DFT (PBEsol) run on Ag₂GeWSe₆ [R3, No. 146], V_Ag[0] (site 2 of 2), relative to the pure elements, supercell of 30 atoms finished: formation energy = 0.66 eV
DFT (PBE) run on LaSO [Cmce, No. 64], (1 1 0)-oriented surface, 8.2 Å thick film finished: mean distance to the nearest neighbour = 2.212 Å, distance between the film's outermost nuclei = 7.147 Å, shortest distance between two atoms = 2.114 Å
revTPSS run on SnSb₂S₂Te₂ [R3m, No. 160], V_Sn[0], relative to the pure elements, supercell of 28 atoms (remark: doubtful: it includes the strain energy of another functional's geometry) finished: formation energy = 1.75 eV
DFT (PBEsol) run on rhombohedral Sb [R-3m], (0001) surface, 11.0 Å film finished: work function = 4.45 eV [measured: Sb (rhombohedral, R-3m): work function 4.6 eV]
r2SCAN meta-GGA run on W₂MoSi₄Ge₂ [C2, No. 5], (0 0 1)-oriented surface, 20.1 Å thick film finished: work function = 4.44 eV
r2SCAN meta-GGA run on Ti₂ZrCN₂ [I4mm, No. 107], (1 1 0)-oriented surface, 6.6 Å thick film finished: mean distance to the nearest neighbour = 2.101 Å, distance between the film's outermost nuclei = 4.559 Å, shortest distance between two atoms = 2.001 Å
revPBE run on CoFe [Cmme, No. 67], (0 1 0)-oriented surface, 8.1 Å thick film finished: net magnetic moment = 2.25 μB per atom
DFT (PBEsol) run on SnZnSeTe [R3m, No. 160], (112̄0)-oriented surface, 6.1 Å thick film finished: mean distance to the nearest neighbour = 2.589 Å, distance between the film's outermost nuclei = 4.307 Å, shortest distance between two atoms = 2.361 Å